First-principles data

crystal	symmetry	functional	result
tetragonal Hf1 N4 Ti4	I4/m, no. 87	r²SCAN	quadrupole coupling size (Ti) 5.92 MHz; highest NQR line (Ti) 1.22 MHz; field gradient Vzz (N) 0.37 ×10²¹ V/m²; field gradient's asymmetry (N) 0.23; quadrupole coupling size (N) 0.184 MHz; highest NQR line (N) 0.148 MHz
monoclinic Gd1 I6 Li1 Na2	C2, no. 5	r²SCAN+rVV10	quadrupole coupling size (Gd) 41.4 MHz; highest NQR line (Gd) 20.8 MHz
tetragonal As4 S1 Sc5	I4/m, no. 87	r²SCAN	quadrupole coupling size (S) 0.254 MHz; highest NQR line (S) 0.127 MHz
SrIrCuAl5	Imm2	r²SCAN	quadrupole coupling size (Cu) 5.72 MHz; highest NQR line (Cu) 2.96 MHz
Mg2ScTi3S8	R-3m	r²SCAN	quadrupole coupling size (Sc) 2.33 MHz; highest NQR line (Sc) 0.500 MHz; field gradient Vzz (Ti) 5.02 ×10²¹ V/m²; field gradient's asymmetry (Ti) 0.61; quadrupole coupling size (Ti) 30.0 MHz; highest NQR line (Ti) 6.18 MHz
orthorhombic Cu1 Ni1 S2	Pmn2₁, no. 31	r²SCAN	quadrupole coupling size (Ni) 20.9 MHz; highest NQR line (Ni) 10.5 MHz
tetragonal Al2 Cu2 Hf1 Ni2 V1	P4̄m2, no. 115	r²SCAN	quadrupole coupling size (V) 1.75 MHz; highest NQR line (V) 0.375 MHz; field gradient Vzz (Ni) 0.86 ×10²¹ V/m²; field gradient's asymmetry (Ni) 0.63; quadrupole coupling size (Ni) 3.36 MHz; highest NQR line (Ni) 1.79 MHz
La2MgIn	P4/mmm	r²SCAN	quadrupole coupling size (Mg) 1.67 MHz; highest NQR line (Mg) 0.502 MHz; field gradient Vzz (In) 1.03 ×10²¹ V/m²; field gradient's asymmetry (In) 0.00; quadrupole coupling size (In) 19.3 MHz; highest NQR line (In) 3.21 MHz
trigonal B2 Ba1 Be2 F2 O6 Zn1	P3̄, no. 147	r²SCAN	quadrupole coupling size (Zn) 7.14 MHz; highest NQR line (Zn) 2.14 MHz; field gradient Vzz (Be) 0.33 ×10²¹ V/m²; field gradient's asymmetry (Be) 0.00; quadrupole coupling size (Be) 0.418 MHz; highest NQR line (Be) 0.209 MHz
rhombohedral Al2 Ca1 Pt7 Sr2	R3̄m, no. 166	r²SCAN	quadrupole coupling size (Ca) 1.87 MHz; highest NQR line (Ca) 0.401 MHz; field gradient Vzz (Al) -3.06 ×10²¹ V/m²; field gradient's asymmetry (Al) 0.00; quadrupole coupling size (Al) 10.9 MHz; highest NQR line (Al) 3.26 MHz
orthorhombic Ag1 As1 K1 Rb1	Ama2, no. 40	r²SCAN+rVV10	quadrupole coupling size (K) 1.63 MHz; highest NQR line (K) 0.818 MHz; field gradient Vzz (Ag) -20.7 ×10²¹ V/m²; field gradient's asymmetry (Ag) 0.17; field gradient Vzz (As) -6.80 ×10²¹ V/m²; field gradient's asymmetry (As) 0.72
tetragonal Al1 Au3 Sn4 Sr2	P4̄m2, no. 115	r²SCAN	quadrupole coupling size (Al) 7.04 MHz; highest NQR line (Al) 2.11 MHz
CaPdGa2Ge	Imm2	r²SCAN	quadrupole coupling size (Pd) 47.6 MHz; highest NQR line (Pd) 14.2 MHz; field gradient Vzz (Ge) -2.33 ×10²¹ V/m²; field gradient's asymmetry (Ge) 0.87; quadrupole coupling size (Ge) 11.0 MHz; highest NQR line (Ge) 1.72 MHz
tetragonal La2 Ni2 Sr1	P4/mbm, no. 127	r²SCAN	quadrupole coupling size (La) 48.6 MHz; highest NQR line (La) 10.4 MHz; field gradient Vzz (Ni) -4.75 ×10²¹ V/m²; field gradient's asymmetry (Ni) 0.10; quadrupole coupling size (Ni) 18.6 MHz; highest NQR line (Ni) 9.33 MHz
monoclinic Ca1 F6 Li1 Mn1	C2/c, no. 15	r²SCAN+U	quadrupole coupling size (Ca) 2.21 MHz; highest NQR line (Ca) 0.463 MHz; field gradient Vzz (Mn) 10.9 ×10²¹ V/m²; field gradient's asymmetry (Mn) 0.00; quadrupole coupling size (Mn) 87.0 MHz; highest NQR line (Mn) 26.1 MHz
Mg2Pd5In	Pbam	r²SCAN	quadrupole coupling size (In) 102 MHz; highest NQR line (In) 15.8 MHz
C10H12N2O6S2	P21/c	r²SCAN+rVV10	quadrupole coupling size (S) 2.53 MHz; highest NQR line (S) 1.33 MHz
BiVS2	P-1	r²SCAN	quadrupole coupling size (V) 6.57 MHz; highest NQR line (V) 1.39 MHz
tetragonal Al1 Ni7 P2 Sb2	I4/mmm, no. 139	r²SCAN	quadrupole coupling size (Sb) 66.1 MHz; highest NQR line (Sb) 19.8 MHz; field gradient Vzz (P) -2.55 ×10²¹ V/m²; field gradient's asymmetry (P) 0.00
BaCl2·H2O	Pnma	r²SCAN	quadrupole coupling size (O) 8.82 MHz; highest NQR line (O) 2.41 MHz
RbSrFeBr5	C2/c	r²SCAN+U+rVV10	quadrupole coupling size (Sr) 43.9 MHz; highest NQR line (Sr) 7.30 MHz; field gradient Vzz (Fe) 18.6 ×10²¹ V/m²; field gradient's asymmetry (Fe) 0.07
tetragonal Ba1 Bi1 In1 O6 Sr1	P4₂/nnm, no. 134	r²SCAN	quadrupole coupling size (Bi) 10.9 MHz; highest NQR line (Bi) 1.72 MHz; field gradient Vzz (In) 1.17 ×10²¹ V/m²; field gradient's asymmetry (In) 0.96; quadrupole coupling size (In) 21.9 MHz; highest NQR line (In) 3.36 MHz
tetragonal Al2 Bi1 Te4	I4/m, no. 87	r²SCAN+rVV10	quadrupole coupling size (Al) 1.31 MHz; highest NQR line (Al) 0.392 MHz; field gradient Vzz (Te) -12.7 ×10²¹ V/m²; field gradient's asymmetry (Te) 0.37
monoclinic Hg2 I6 In2 Th1	C2/m, no. 12	r²SCAN+rVV10	quadrupole coupling size (Th) 395 MHz; highest NQR line (Th) 110 MHz